An O atom (neighbours Ga at 1.81 Å (which has 4 O), Zn at 1.93 Å (5 O), Zn at 2.01 Å (3 O); 2.6 Å from the defect) at interstitial H (charge -1; as H on metal; nearest metals Zn at 1.6 Å, Zn at 1.8 Å, Ga at 2.6 Å, Zn at 2.7 Å and In at 3.2 Å) in amorphous InGaZnO4 was studied in DFT-r2SCAN (remark: not checked against measurements; a learned potential made the glass; usually not the lowest form at this charge; without the cell's charged background, about 0.2 eV higher per unit of positive charge; with the core hole its sign may differ), where its initial-state O 1s core-level binding energy shift relative to the O average in the defect-free film equals -0.78 eV and its O 1s binding energy shift without final-state effects, relative to the same atom in the absence of the defect equals -0.50 eV.